{"compound": "strontium zinc tin selenide SrZnSnSe4", "space_group": "Ama2, orthorhombic", "method": "r2SCAN+rVV10 and r2SCAN", "largest longitudinal component of the piezoelectric stress tensor in any direction [C/m²]": 0.15, "maximum longitudinal piezoelectric strain coefficient [pC/N]": 2.6, "highest piezoelectric d constant for shear deformation [pC/N]": 5.1, "magnitude of d_h [pC/N]": 1.5, "maximum longitudinal piezoelectric voltage coefficient [mV m/N]": 26.8, "maximum thickness-mode electromechanical coupling coefficient k_t² [%]": 0.3}
{"compound": "HfZr3O8", "space_group": "P1", "system": "at 300 K", "method": "DFT (r2SCAN)", "size of cubic forces relative to harmonic forces in per cent for classical thermal motion": 12, "percentage share of four-phonon interactions in the scattering of heat-conducting phonons": 3, "percent of lattice heat conduction due to interband phonon tunneling": 6}